{"formula": "Ta(NH2)I5* → TaI5* + NH2* on the N-terminated ε-TaN(10-11) surface", "xc": "harmonic transition-state theory on rev-vdW-DF2", "remark": "this method missed its lab check on barriers; the path may rise further; only an estimate, as no saddle converged; a reactant or product has no intact minimum", "log10 of the forward rate constant in s⁻¹ (200 °C)": 9.7, "log10 of the forward rate constant in s⁻¹ (300 °C)": 10.1, "log10 of the forward rate constant in s⁻¹ (400 °C)": 10.5}
{"formula": "reaction SiH3N(CH3)2* → SiH2N(CH3)2* + H* on Si-terminated PtSi(011) (axes b < a < c) precovered with 3.8 PF3 per nm²", "case": "1.58 nm² surface supercell", "xc": "harmonic transition-state theory on RPBE//rev-vdW-DF2", "remark": "the layer rearranges into a lower form than its reference; counts from the reactant's rearranged layer; may be too fast, as any rise to the separated fragments isn't counted; the reactant is unbound in this method, so this means little", "log10 of the forward rate constant in s⁻¹ (200 °C)": 3.1, "log10 of the forward rate constant in s⁻¹ (300 °C)": 4.7, "log10 of the forward rate constant in s⁻¹ (400 °C)": 5.8}
{"formula": "H transfer to the surface (SiH4* → SiH3* + H*) on the Si-terminated Mo3Si(110) slab with a preadsorbed Br layer of 7.4 atoms nm⁻²", "case": "1.35 nm² surface supercell", "xc": "harmonic transition-state theory on rev-vdW-DF2", "remark": "this method missed its lab check on clean surfaces' barriers", "log10 of the forward rate constant in s⁻¹ (200 °C)": 3.8, "log10 of the forward rate constant in s⁻¹ (300 °C)": 5.0, "log10 of the forward rate constant in s⁻¹ (400 °C)": 5.8, "log10 of the reaction probability per collision from the gas (300 °C, if the layer doesn't block it)": -7.2}
{"formula": "reaction Mo(CH2CHCH2)Cp(CO)2* → MoCp(CO)2* + CH2CHCH2* on Mo(321) precovered with 10.8 H per nm²", "case": "1.67 nm² surface supercell", "xc": "harmonic transition-state theory on r²SCAN+rVV10//rev-vdW-DF2", "remark": "the same calculation in rev-vdW-DF2 missed its lab check on clean surfaces' barriers; an adsorbate's ring lies on the surface, and has nearly left its metal; may be too fast, as any rise to the separated fragments isn't counted", "log10 of the forward rate constant in s⁻¹ (200 °C)": 4.8, "log10 of the forward rate constant in s⁻¹ (300 °C)": 6.4, "log10 of the forward rate constant in s⁻¹ (400 °C)": 7.6}